the gas-phase dissociative electron attachment e⁻ + SH(OiPr) → S(OiPr) + H⁻ by ωB97M-V//ωB97X-D3(BJ) (remark: not checked against measurements) → thermochemical onset at 0 K 2.45 eV
dissociative ionization of gas-phase PHBr by electron impact to give PH⁺ + Br + 2e⁻ by CCSD(T)//ωB97X-D3(BJ) (remark: not checked against measurements) → thermochemical onset at 0 K 12.76 eV